DFT results

compound & space group & functional & result \\
\hline
F6 Fr2 Na1 Sc1 & Fm-3m & r²SCAN shifted to the HSE06 gap & static index of refraction (electronic only) 1.56; high-frequency dielectric constant 2.42; index of refraction at 589 nm 1.57; Abbe number 80; lowest photon energy with direct absorption coefficient α$_{dir}$ ≥ 1 μm⁻¹ 8.76 eV; calculated E$_{onset}$ − E$_{g}$ 0.02 eV \\
Au6 Cu1 Pd1 & P4/mmm & DFT (r2SCAN) & 4d-projected electron count per Pd site in the occupied bands 9.5; DOS-weighted average of E − E$_{F}$ over occupied Pd 4d states -2.10 eV; 3d-projected electron count per Cu site in the occupied bands 9.8; DOS-weighted average of E − E$_{F}$ over occupied Cu 3d states -2.24 eV; 5d-projected electron count per Au site in the occupied bands 9.8; DOS-weighted average of E − E$_{F}$ over occupied Au 5d states -4.33 eV \\
Mg1 Mn2 O12 V4 & C2 & r²SCAN+U & average QTAIM charge of Mg 1.77 e; average QTAIM charge of Mn 1.63 e; average QTAIM charge of V 2.21 e; average QTAIM charge of O -1.15 e \\
Ga4 Mg3 Pd2 & C2/m & DFT (r2SCAN) & principal EFG component V$_{zz}$ at the Pd site 4.22 ×10²¹ V/m²; electric field gradient asymmetry η at the palladium nucleus 0.30; magnitude of the Pd quadrupole coupling constant 67.3 MHz; maximum palladium nuclear quadrupole resonance (NQR) frequency 19.9 MHz \\
Ba3 Cr4 F20 Na2 & P2$_{1}$/c & r²SCAN+U & E$_{form}$ -3.47 eV/atom \\
InSn2VCl8 & P-1 & r²SCAN+U+rVV10 & volume magnetization μ$_{0M}$ 0.073 T \\
Cs2YbIBrCl2 & I4mm & r²SCAN+rVV10 & principal EFG component V$_{zz}$ at the Br site 4.21 ×10²¹ V/m²; electric field gradient asymmetry η at the bromine nucleus 0.00; magnitude of the Br quadrupole coupling constant 31.5 MHz; maximum bromine nuclear quadrupole resonance (NQR) frequency 15.7 MHz; principal EFG component V$_{zz}$ at the Cl site 3.56 ×10²¹ V/m²; electric field gradient asymmetry η at the chlorine nucleus 0.25 \\
Co4 Ga8 Sr1 & I4/mmm & DFT (r2SCAN) & density of states at the Fermi level 0.41 per eV per atom \\
Cd1 N2 Si1 & I-42d & hybrid DFT (HSE06) & calculated minimum vertical gap between the valence and conduction bands 3.59 eV; calculated energy gap including spin-orbit interaction 3.01 eV \\
Bi5 Ga1 Pd4 & C2/m & DFT (r2SCAN) & product of resistivity and electron mean free path along the least favourable axis 37.0 ×10⁻¹⁶ Ω m² \\
La3 Sb2 Te1 & Immm & r²SCAN+rVV10 & L* value 65; a* (CIELAB colour) -1; CIELAB b* -1; C* (CIELAB color) 1 \\
YCo3Zn2 & P6/mmm & DFT (r2SCAN) & real part of the dielectric function at 633 nm -3.5; ε″(633 nm) 18 \\